Compound  Space group  Case  Functional  Remark  Result
MnFeNi2  Pmmm  under biaxial strain of +2.4% in the (001) plane, other dimensions fixed  PBEsol  not the ground state  mean distance to the nearest neighbour 2.447 Å; shortest distance from Fe to its first shell of neighbours 2.450 Å; longest distance from Fe to its first shell of neighbours 2.522 Å
TaNbO5  Pm  +0.75% biaxial strain in the (001) plane  PBEsol  -  longest distance from Nb to its first shell of neighbours 2.228 Å; strain normal to the (001) plane -0.485 %